- In2GaAl2As5 (space group R3m): MACE-MPA-0 (machine-learned potential) lowest optical phonon at the zone centre (negative if imaginary) 33.66 cm⁻¹
- NbTa2N3 (space group Imm2): MACE-MPA-0 (machine-learned potential) lowest optical phonon at the zone centre (negative if imaginary) 15.19 cm⁻¹
- MgZn4SSe4 (space group R3m): PET-OMat-S (machine-learned potential) lowest optical phonon at the zone centre (negative if imaginary) 34.91 cm⁻¹
- NiPtCoFe3 (space group Amm2): MACE-MPA-0 (machine-learned potential) lowest optical phonon at the zone centre (negative if imaginary) 119.7 cm⁻¹
- Ni3Co (space group I4/mmm): PET-OMat-S (machine-learned potential) lowest optical phonon at the zone centre (negative if imaginary) 207.6 cm⁻¹
- Ag6Au (space group R-3): EAM (force field) lowest optical phonon at the zone centre (negative if imaginary) 80.80 cm⁻¹
- Al4ZnPd (space group I422): PET-OMat-S (machine-learned potential) lowest optical phonon at the zone centre (negative if imaginary) 79.91 cm⁻¹
- Bi2Fe2Rb (space group I4/mmm): MACE-MPA-0 (machine-learned potential) lowest optical phonon at the zone centre (negative if imaginary) 38.80 cm⁻¹
- CuSn4 (space group Ccce): PET-MAD-S 1.6 (machine-learned potential) (remark: doubtful) lowest optical phonon at the zone centre (negative if imaginary) 27.60 cm⁻¹
- SnPbSSe (space group R3m): PET-OMat-S (machine-learned potential) lowest optical phonon at the zone centre (negative if imaginary) 21.51 cm⁻¹
- Cu2ZrWO6 (space group R-3): PBEsol lowest optical phonon at the zone centre (negative if imaginary) 49.12 cm⁻¹
- Y2LiNaSe4 (space group C2/m): MACE-MPA-0 (machine-learned potential) lowest optical phonon at the zone centre (negative if imaginary) 75.40 cm⁻¹
- Co2Rh (space group Immm): PBEsol lowest optical phonon at the zone centre (negative if imaginary) 169.6 cm⁻¹
- InSbSTe2 (space group R3m): PET-OMat-S+D3(BJ) (machine-learned potential) lowest optical phonon at the zone centre (negative if imaginary) 47.51 cm⁻¹
- YBiSSe2 (space group R3m): LDA lowest optical phonon at the zone centre (negative if imaginary) 53.13 cm⁻¹
- AlScO3 (space group C2/m): rigid-ion Morse (force field) lowest optical phonon at the zone centre (negative if imaginary) 137.5 cm⁻¹
- Ta3Ge5Si (space group C2): PET-OMAD-S (machine-learned potential) lowest optical phonon at the zone centre (negative if imaginary) 100.3 cm⁻¹
- Cu4NbTi (space group Amm2): PET-OMAD-S (machine-learned potential) lowest optical phonon at the zone centre (negative if imaginary) 101.6 cm⁻¹
- NbNiAl2 (space group I-4m2): PET-OMat-S (machine-learned potential) lowest optical phonon at the zone centre (negative if imaginary) 140.4 cm⁻¹
- WNbSi4 (space group P21/m): PET-MAD-S 1.6 (machine-learned potential) lowest optical phonon at the zone centre (negative if imaginary) 144.8 cm⁻¹
- PdFe (space group P-6m2): MEAM (force field) lowest optical phonon at the zone centre (negative if imaginary) 102.7 cm⁻¹
- CdSnSbBi (space group R3m): PET-MAD-S 1.6 (machine-learned potential) lowest optical phonon at the zone centre (negative if imaginary) 29.44 cm⁻¹
- Ga3In3S2Se4 (space group Cm): SevenNet-l3i5+D3(BJ) (machine-learned potential) lowest optical phonon at the zone centre (negative if imaginary) 36.21 cm⁻¹
- Al2W3TiC2 (space group P3m1): PBEsol lowest optical phonon at the zone centre (negative if imaginary) 65.16 cm⁻¹
- AlGaInP3 (space group Cm): PET-MAD-S 1.6 (machine-learned potential) lowest optical phonon at the zone centre (negative if imaginary) 82.36 cm⁻¹
- Si3Ge2Sn (space group P3m1): SevenNet-0 (machine-learned potential) lowest optical phonon at the zone centre (negative if imaginary) 56.03 cm⁻¹
- HfTaNbC3 (space group I4mm): PET-OMat-S (machine-learned potential) lowest optical phonon at the zone centre (negative if imaginary) 135.9 cm⁻¹
- NbTaTe8 (space group P422): PET-MAD-S 1.6 (machine-learned potential) lowest optical phonon at the zone centre (negative if imaginary) 61.90 cm⁻¹
- SnSi2Ge3 (space group P3m1): PBEsol lowest optical phonon at the zone centre (negative if imaginary) 48.54 cm⁻¹
- Ti6CN5 (space group Cmmm): PBE lowest optical phonon at the zone centre (negative if imaginary) 223.4 cm⁻¹
- TiHfCN (space group P4/mmm): PET-MAD-S 1.6 (machine-learned potential) lowest optical phonon at the zone centre (negative if imaginary) 190.3 cm⁻¹
- Bi2AlGa (space group P3m1): PBEsol lowest optical phonon at the zone centre (negative if imaginary) 25.93 cm⁻¹